Calculated properties

hydrogenated silicon nitride glass (SiN:H, H atomic fraction 20%) represented by Si44N62H26, reaction Si-H + H2O → Si-OH + H2 of one molecule with one Si-H bond, scissile bond 1.48 Å, one site picked for a low-lying TS, Si reaction center bound to 1 H and 3 N, departing H bound to 1 Si by r²SCAN+rVV10 (remark: not checked against measurements; the glass is a bond-switching model) -> reactant complex energy with respect to the isolated molecule and the empty glass -0.80 eV
amorphous HfO2 with 6.7 OH per nm², reaction [C2H3O2]* + HfCp2Cl2 → Cl* + [C2H3O2]Hf(C5H5)2Cl* (HfCp2Cl2 = dichlorobis(cyclopentadienyl)hafnium) at a full inhibitor layer of acetic acid (bound by AcOH + OH* → C2H3O2* + H2O; 6.7 per nm²), less one molecule per cell,, 1.19 nm² cell by optB88-vdW//r²SCAN+rVV10 (remark: not checked against measurements; one patch of a glass that a learned potential made) -> energy change of reaction from isolated reactants to adsorbed products 0.09 eV
gas-phase reaction Te(OEt)2 + H2O → Te(OH)(OEt) + EtOH by transition-state theory on PBE0-D3(BJ) (remark: not checked against measurements; the barrier from the reactants' complex may be much higher) -> log10 k_eff (s⁻¹) per molecule at 100 Pa co-reactant pressure and 200 °C -3.3, log10 k_eff (s⁻¹) per molecule at 100 Pa co-reactant pressure and 300 °C -2.3, log10 k_eff (s⁻¹) per molecule at 100 Pa co-reactant pressure and 400 °C -1.6
Cl⁻ formation from gaseous SeCl2 by electron-induced ion-pair dissociation, leaving SeCl⁺ by B2GP-PLYP-D3(BJ)//ωB97X-D3(BJ) (remark: not checked against measurements) -> 0 K thermochemical threshold energy 8.16 eV
Cl-covered InP(110) at a coverage of 16.3 Cl atoms/nm², starting from the clean surface, cell area 1.47 nm² by r²SCAN+rVV10 (remark: a rebuilt layer, which a real surface needn't reach) -> average Bader charge before modification on lifted surface P bonded to 1 added Cl -0.82 e, mean Bader charge after the modification, lifted surface P bonded to 1 Cl of the added atoms 0.52 e, mean d(P–In) of intact back bonds before modification (lifted surface P bearing 1 added Cl) 2.509 Å, average length of the remaining back bonds to In on the modified surface, for lifted surface P binding 1 added Cl 2.546 Å
InGaZnO4 (amorphous, low density, 5.53 g/cm³), O atom (bonded to 1 In, 1 Ga and 1 Zn; 3.42 Å from the defect) at interstitial H (charge -1; as a hydroxyl; nearest metals Zn at 2.4 Å, Ga at 2.5 Å, In at 2.5 Å, In at 2.8 Å and Ga at 3.2 Å) by DFT-r2SCAN (remark: not checked against measurements; a learned potential made the glass; metals trap two of the electrons, and in HSE06 such forms are almost never as stable as charge +1; includes a lasting rearrangement of the glass; without the cell's charged background, about 0.2 eV higher per unit of positive charge; with the core hole its sign may differ) -> initial-state contribution to the O 1s binding energy shift from the average over O atoms in the defect-free film -0.74 eV, change in the atom's initial-state O 1s binding energy on introducing the defect -0.21 eV
α-quartz SiO2(0001) with 9.7 geminal silanols per nm², Cl atom (bonded to Mo; one of 4 alike) of intact adsorbed MoOCl4, coverage 0.70 per nm² by HSE06 ΔSCF on r²SCAN+rVV10 geometries (remark: its lab check passed, but had no case like this) -> binding energy E_b of the chlorine 2p3/2 level with respect to the vacuum level of the surface without adsorbates (calibrated to one measured line) 204.97 eV
the reaction C6H6* → cyclo[CCHCHCHCHCH]* + H* on Ru(0001) by optB88-vdW//rev-vdW-DF2 (remark: the same calculation in rev-vdW-DF2 missed its lab check) -> energy barrier for the surface reaction from the adsorbed initial state 0.90 eV, apparent activation barrier, referenced to the gas-phase reactant -1.30 eV
D022 tantalum trialuminide (I4/mmm, No. 139), TiAl3 prototype, Pearson symbol tI8 by DFT-PBEsol (remark: not checked against measurements) -> aa component of the squared intraband plasma frequency, (ħω_p,aa)² 3.79 eV², cc component of the squared intraband plasma frequency, (ħω_p,cc)² 4.37 eV²
amorphous 1:3:6 indium-gallium-zinc oxide, O atom (bonded to 1 In, 1 Ga and 2 Zn; 2.88 Å from the defect) at interstitial H (charge +1; as a hydroxyl; nearest metals Zn at 2.5 Å, In at 2.5 Å, Zn at 2.8 Å, In at 2.8 Å and Zn at 2.8 Å) by DFT-r2SCAN (remark: not checked against measurements; a learned potential made the glass; without the cell's charged background, about 0.2 eV higher per unit of positive charge; with the core hole its sign may differ) -> initial-state contribution to the O 1s binding energy shift from the average over O atoms in the defect-free film -0.32 eV, change in the atom's initial-state O 1s binding energy on introducing the defect -0.08 eV
an isolated pair of neutral Se and Hf atoms, lowest electronic state found, relative to the separate atoms by scalar-relativistic r²SCAN (remark: not checked against measurements) -> energy relative to the separated atoms at R = 0.35 Å 8429.1 eV, energy relative to the separated atoms at R = 0.4 Å 5715.7 eV, energy relative to the separated atoms at R = 0.45 Å 4015.7 eV, energy relative to the separated atoms at R = 0.5 Å 2889.6 eV, energy relative to the separated atoms at R = 0.6 Å 1525.8 eV, energy relative to the separated atoms at R = 0.7 Å 840.4 eV
amorphous 3:1:2 indium-gallium-zinc oxide, Zn atom (bonded to 4 O; 3.67 Å from the defect) at an O vacancy holding two H (charge +2; as one H on metal and a hydroxyl; the missing O was bonded to 1 In, 1 Ga and 2 Zn; nearest metals Zn at 1.7 Å, Ga at 2.0 Å, Zn at 2.1 Å, In at 3.0 Å and Ga at 3.4 Å) by LAK on r²SCAN geometries (remark: such values missed their lab check; a learned potential made the glass; includes a lasting rearrangement of the glass; the sign means little, as η is near 1) -> ⁶⁷Zn NQCC (C_Q) 18.8 MHz